Simulation summary

fully H-covered Si(111) surface (one terminal H per first-layer Si), band of the wag of CH2 bonded to C and N (3 modes per cell) at the reacting site after the step Si-H* + Hf(NEtMe)4 → Si-Hf(NEtMe)3* + HNEtMe, 1.2 nm² cell; rev-vdW-DF2 (remark: the product may have lower forms); harmonic wavenumber (intensity-weighted mean): 1325 cm-1
(101) surface of α-cristobalite SiO₂ with 4.9 Q³ silanols/nm², band of the rock of CH3 bonded to C (mixed with the C-C stretch of CH2 bonded to C and Si; skeletal bend at Si bonded to C, two Cl and O; the lower in wavenumber of 2 such; one mode per cell) at the reacting site after the step O-H* + Si(nPr)Cl3 → O-Si(nPr)Cl2* + HCl, 1.6 nm² cell; r2SCAN+rVV10 (remark: such values missed their lab check in r2SCAN+rVV10; the product may have lower forms); harmonic wavenumber: 912 cm-1; harmonic wavenumber with D in place of H: 723 cm-1